Computed values

r2SCAN run on Co3Pd4 [C2/m] finished: elastic constant (C46) = 7.5 GPa
r2SCAN run on CuAgSn [F-43m] (remark: metallic, and in good metals electrons carry most of the heat) finished: bulk over shear modulus = 3.70, longitudinal sound speed = 3.78 km/s, transverse sound speed = 1.68 km/s, mean sound speed = 1.90 km/s, Debye temperature = 211 K, minimum lattice thermal conductivity = 0.56 W/(m K)